Calculated properties

r2SCAN gives MnIr2Ga (space group #225) a magnetization M of 1.0 μB/atom.
r2SCAN predicts that Hg2Mg2SSe3 (space group #156) has a harmonic average of the effective mass of holes over crystal directions of 0.263 mₑ.